{"formula": "the reaction MoCp(CO)2(NO)* → Mo(CO)2(NO)* + (Cp)* on Mo(110) precovered with 1.7 (Cp) per nm²", "case": "1.75 nm² cell", "xc": "harmonic transition-state theory on rev-vdW-DF2", "remark": "this method missed its lab check on clean surfaces' barriers; the barrier may be too high, as the path starts above the reactants' lowest state; may be too fast, as any rise to the separated fragments isn't counted", "log10 of the reaction probability per collision from the gas (300 °C, if the layer doesn't block it)": 0.0}
{"formula": "the reaction AlH3(N(CH3)3)* → AlH2(N(CH3)3)* + H* on Ru(0001) precovered with 13.8 Al per nm²", "case": "1.02 nm² cell", "xc": "harmonic transition-state theory on r2SCAN+rVV10//rev-vdW-DF2", "remark": "the same calculation in rev-vdW-DF2 missed its lab check on clean surfaces' barriers; the surface itself rearranges; no saddle, as the path falls straight to the products; may be too fast, as any rise to the separated fragments isn't counted; further bonds break past the saddle", "log10 of the reaction probability per collision from the gas (300 °C)": 0.0}